Computed values

formula  symmetry  functional  remark  result
ordered Zr0.5Ti0.5H  #47  PBEsol  -  formation energy -0.45 eV/atom
TaNbSe2Te2  #187  r2SCAN  doubtful: it includes the strain energy of another functional's geometry  formation energy -0.63 eV/atom
AlB5P6  #38  PBE+D3(BJ)  -  longest distance from B to its first shell of neighbours 1.941 Å
TiNb2TaC4  #10  r2SCAN  -  formation energy -0.83 eV/atom